compound & case & theory & remark & BE(Mo 3d5/2) relative to the Fermi edge with single-line experimental calibration [eV] & ΔBE(Mo 3d5/2) vs. the substrate peak [eV] \\
\hline
uncovered (110) face of molybdenum & surface Mo atom (bonded to H and 10 Mo; level with the adsorbate-free surface's top heavy atom; one of 2 alike) beside reacted SiH2(NHtBu)2 (split into C8H21N2Si (on Mo) and H (on Mo)), surface concentration Γ = 0.65 nm⁻² & PBEsol ΔSCF on r2SCAN+rVV10 geometries & its lab check passed, but had no case like this; other products may be lower & 227.70 & -0.19 \\